Calculated properties

Task: estimate the r²SCAN+rVV10 result for CaIn₂Te₄ (space group I422).
Answer: mean on site force constant (Ca) 21 N/m, mean on site force constant (In) 117 N/m and mean on site force constant (Te) 83 N/m

Task: estimate the r²SCAN result for KUO3I (space group P21/m).
Answer: mean on site force constant (K) 29 N/m, mean on site force constant (U) 667 N/m, mean on site force constant (O) 199 N/m and mean on site force constant (I) 44 N/m

Q: What does r²SCAN give for Ni₂In₃ (space group P-3m1)?
A: The mean on site force constant (Ni) is 93 N/m and the mean on site force constant (In) is 118 N/m.

Task: estimate the r²SCAN+U result for Fe₃F₈·2H₂O (space group P-1).
Answer: mean on site force constant (Fe) 283 N/m, mean on site force constant (O) 597 N/m, mean on site force constant (H) 280 N/m and mean on site force constant (F) 118 N/m

Q: What does r²SCAN give for alpha-Ga₄GeO₈ (space group C2/m)?
A: The mean on site force constant (Ga) is 336 N/m, the mean on site force constant (Ge) is 410 N/m and the mean on site force constant (O) is 272 N/m.

Task: estimate the r²SCAN result for DyWB₄ (space group Pbam).
Answer: mean on site force constant (Dy) 207 N/m, mean on site force constant (W) 428 N/m and mean on site force constant (B) 255 N/m

Task: estimate the r²SCAN result for Sr2(NO3)(OH)3 (space group P-62m).
Answer: mean on site force constant (Sr) 119 N/m, mean on site force constant (N) 932 N/m, mean on site force constant (H) 284 N/m and mean on site force constant (O) 357 N/m

Q: What does r²SCAN+U give for SrNiPuO₆ (space group C2/c)?
A: The mean on site force constant (Sr) is 98 N/m, the mean on site force constant (Ni) is 331 N/m, the mean on site force constant (Pu) is 754 N/m and the mean on site force constant (O) is 176 N/m.

Task: estimate the r²SCAN+U result for Ba₃MnRu₂O₉ (space group P-3m1).
Answer: mean on site force constant (Ba) 110 N/m, mean on site force constant (Mn) 117 N/m, mean on site force constant (Ru) 496 N/m and mean on site force constant (O) 159 N/m

Task: estimate the r²SCAN result for LaAs2P3 (space group P21/m).
Answer: mean on site force constant (La) 100 N/m, mean on site force constant (As) 131 N/m and mean on site force constant (P) 181 N/m

Q: What does r²SCAN give for BaPH (space group R3m)?
A: The mean on site force constant (Ba) is 60 N/m, the mean on site force constant (P) is 140 N/m and the mean on site force constant (H) is 104 N/m.

Task: estimate the r²SCAN+rVV10 result for Ba₃SeF₃ (space group R-3).
Answer: mean on site force constant (Ba) 81 N/m, mean on site force constant (Se) 70 N/m and mean on site force constant (F) 44 N/m

Q: What does r²SCAN+rVV10 give for paraelectric antimony sulphoiodide?
A: The mean on site force constant (Sb) is 106 N/m, the mean on site force constant (S) is 113 N/m and the mean on site force constant (I) is 47 N/m.

Q: What does r²SCAN+U give for K₂Mn₃(HPO₃)₄ (space group R-3m)?
A: The mean on site force constant (K) is 43 N/m, the mean on site force constant (Mn) is 135 N/m, the mean on site force constant (H) is 159 N/m, the mean on site force constant (P) is 971 N/m and the mean on site force constant (O) is 321 N/m.

Task: estimate the r²SCAN+rVV10 result for InGa₂As₃ (space group Cc).
Answer: mean on site force constant (In) 142 N/m, mean on site force constant (Ga) 148 N/m and mean on site force constant (As) 172 N/m

Q: What does r²SCAN+rVV10 give for ScSe3 (space group Cmcm)?
A: The mean on site force constant (Sc) is 94 N/m and the mean on site force constant (Se) is 94 N/m.

Task: estimate the r²SCAN result for L12 NbRh₃.
Answer: mean on site force constant (Nb) 156 N/m and mean on site force constant (Rh) 193 N/m

Q: What does r²SCAN give for V3AsTe3 (space group P63/m)?
A: The mean on site force constant (V) is 147 N/m, the mean on site force constant (As) is 154 N/m and the mean on site force constant (Te) is 119 N/m.

Q: What does r²SCAN give for stannic sulfite (space group P2₁/c)?
A: The mean on site force constant (Sn) is 414 N/m, the mean on site force constant (S) is 662 N/m and the mean on site force constant (O) is 291 N/m.

Task: estimate the r²SCAN result for CsAcMo2O8 (space group P-3m1).
Answer: mean on site force constant (Cs) 24 N/m, mean on site force constant (Ac) 179 N/m, mean on site force constant (Mo) 992 N/m and mean on site force constant (O) 244 N/m

Q: What does r²SCAN give for Sr₂Bi₂O₅ (space group Pnma)?
A: The mean on site force constant (Sr) is 111 N/m, the mean on site force constant (Bi) is 322 N/m and the mean on site force constant (O) is 148 N/m.

Task: estimate the r²SCAN+rVV10 result for CuSeF (space group C2/m).
Answer: mean on site force constant (Cu) 119 N/m, mean on site force constant (Se) 130 N/m and mean on site force constant (F) 68 N/m

Q: What does r²SCAN give for Ba₂GaTaO₆ (space group Fm-3m)?
A: The mean on site force constant (Ba) is 138 N/m, the mean on site force constant (Ga) is 200 N/m, the mean on site force constant (Ta) is 482 N/m and the mean on site force constant (O) is 180 N/m.

Q: What does r²SCAN give for CrB-type NbB (space group Cmcm)?
A: The mean on site force constant (Nb) is 326 N/m and the mean on site force constant (B) is 202 N/m.